Calculated properties

According to GGA-PBEsol, Al2TaNbO8 [Pnc2] has a hole mass (harmonic mean over directions) of 1.448 m_e. At the mBJ level, GeC2O6 [C222] (remark: doubtful) shows a hole mass (harmonic mean over directions) of 3.073 m_e. At the LDA (VWN) level, Ga2SeS [R3m] shows a hole mass (harmonic mean over directions) of 0.265 m_e. At the GGA-PBEsol level, Ga4ScYN6 [Cm] shows a hole mass (harmonic mean over directions) of 1.449 m_e. According to GGA-PBE, TaNbN2 [Imm2] (remark: doubtful) has a hole mass (harmonic mean over directions) of 0.162 m_e. According to mBJ, ScAl3O6 [Pm] (remark: doubtful) has a hole mass (harmonic mean over directions) of 3.149 m_e. According to vdW-DF-cx, alpha-PbCsI3 [Pm-3m] has a hole mass (harmonic mean over directions) of 0.121 m_e. At the GGA-PBEsol level, anti-CdCl2-type Cs2O [R-3m] (at 4 GPa) shows a hole mass (harmonic mean over directions) of 1.117 m_e.